Calculated properties

r2SCAN on HSE06 geometries gives Ga substituting for Si adjacent to Cu in an interstitial position in quartz (silicon(IV) oxide) [P3₂21, trigonal] (charge +1, spin 1/2, about C1 symmetry, nucleus: O with 1 Si at 1.64 Å, 1 Ga at 1.90 Å and 1 Cu at 1.97 Å, 1.97 Å from the atom with the most spin) a nuclear quadrupole coupling constant of ¹⁷O of 5.17 MHz and an integrated spin magnetization in the atom's Voronoi volume of 0.097 electrons.

DD-r2SCAN predicts that As on B's site next to Be on B's site in cubic BAs [F-43m] (in its lowest form at each charge) (remark: not checked against measurements) has a relaxation volume in charge state +1 with the Fermi level at the valence band maximum of 22.0 Å³, a ΔV_rel (q = +1, E_F = E_C) of 21.0 Å³, a minimum dE_f/dε over defect orientations for biaxial tensile strain in the (001) plane, q = +1, E_F at the VBM of -311 meV/%, a maximum dE_f/dε over defect orientations for biaxial tensile strain in the (001) plane, q = +1, E_F at the VBM of -296 meV/%, a rate of change of the formation energy with uniaxial-stress tensile strain along [110], q = +1, Fermi energy at the valence band edge, lowest value over orientations of -155 meV/% and a max ∂E_form/∂ε for [110] uniaxial stress, tension positive, maximum taken over orientations, charge state q = +1, ε_F = VBM of -138 meV/%.

ωB97M-V/SMD//B3LYP-D4 gives OH⁻ attack on a Ge(SiH₃)(OH)₂-SiH₃ cluster representing SiGe with Ge–Si bond rupture in aqueous medium (2 further explicit waters, etchant at 1 mol/L, an alternative to the lowest path found, associative path) (remark: this method missed its lab check; ωB97M-V's barriers for Ge and SiGe are far above those from measured etch rates) a largest free energy barrier at 25 °C measured from the reactants or any preceding minimum of 66.0 kJ mol⁻¹.

r2SCAN+rVV10 predicts that the etch step (*Ge)GeH2Cl + HF(g) → *GeH + GeH2ClF(g) (HF breaking the last Ge-Ge back bond) on slab of Ge(111) whose top-layer atoms are each capped with one H (1.25 nm² cell) has a transition-state shift in the cell's outward dipole moment, referenced to the surface before the step of -0.06 e Å, a Hirshfeld (stockholder) charge of the reacting fluorine atom in the activated complex of -0.13 e, a Hirshfeld (stockholder) charge of the reacting hydrogen atom in the activated complex of 0.07 e and a dipole moment change Δμ_z per cell (z pointing out of the surface, after minus before the step, any volatile product removed) of 0.17 e Å.